{"formula": "Ba2NiCuIn6", "sg": "R-3m", "xc": "r2SCAN meta-GGA", "field gradient Vzz (In) [×10²¹ V/m²]": -11.4, "field gradient's asymmetry (In)": 0.45, "quadrupole coupling size (In) [MHz]": 212, "highest NQR line (In) [MHz]": 34.8}
{"formula": "Pt₂Zn₂Ga", "sg": "P-3m1, trigonal", "xc": "r2SCAN meta-GGA", "colour CIELAB (L*)": 76, "colour CIELAB (a*)": 4, "colour CIELAB (b*)": -4, "colour CIELAB (C*)": 6}
{"formula": "La6In5Sn", "sg": "Immm", "xc": "r2SCAN meta-GGA", "states at the Fermi level [per eV per atom]": 0.39}
{"formula": "LaYPd₄Sn₂", "sg": "P-6m2, hexagonal", "xc": "r2SCAN meta-GGA", "mean Bader charge (La) [e]": 1.58, "mean Bader charge (Y) [e]": 1.78, "mean Bader charge (Pd) [e]": -0.89, "mean Bader charge (Sn) [e]": 0.10}
{"formula": "Rb₂NaLi₂ReO₆", "sg": "C2/m, monoclinic", "xc": "r2SCAN meta-GGA", "energy above hull [meV/atom]": 64, "cohesive energy [eV/atom]": 4.44, "density [g/cm³]": 4.58, "formation energy with spin-orbit coupling [eV/atom]": -1.912}
{"formula": "CuInBi", "sg": "F-43m, cubic", "xc": "r2SCAN meta-GGA", "interband ε2 (3 eV)": 7.4, "interband ε2 (5 eV)": 5.4}
{"formula": "gold monosulfide", "sg": "C2/m, monoclinic", "xc": "r2SCAN+rVV10", "electron mass (along b) [m_e]": 0.24, "electron mass (at 2° from a) [m_e]": 0.26, "electron mass (at 2° from the normal to the ab plane) [m_e]": 12}
{"formula": "Ta₂Pd₉Sn", "sg": "P4/mmm, tetragonal", "xc": "r2SCAN meta-GGA", "unscreened plasma energy of free electrons [eV]": 2.35, "least unscreened plasma energy over polarisations [eV]": 1.71, "lowest plasmon [eV]": 20.71, "sunlight absorbed by an opaque piece [%]": 41, "daylight through a 10 nm film [%]": 12, "width of hyperbolic range [eV]": 0.00}
{"formula": "Ba2PbUO6", "sg": "Fm-3m", "xc": "r2SCAN meta-GGA", "highest NQR line (O) [MHz]": 0.164}
{"formula": "Sr₃Pd₂P₃", "sg": "Cmcm, orthorhombic", "xc": "r2SCAN meta-GGA", "reflectance (450 nm) [%]": 35, "reflectance (550 nm) [%]": 34, "reflectance (633 nm) [%]": 34, "reflectance (650 nm) [%]": 34}
{"formula": "YCoBC", "sg": "P4/nmm", "xc": "r2SCAN+SOC", "magnetic anisotropy constant [MJ/m³]": -0.81, "magnetic anisotropy energy [meV per magnetic atom]": -0.25}
{"formula": "RuRh₂Ga₃", "sg": "P-3m1, trigonal", "xc": "r2SCAN meta-GGA", "interband ε2 (3 eV)": 12, "interband ε2 (5 eV)": 4.9}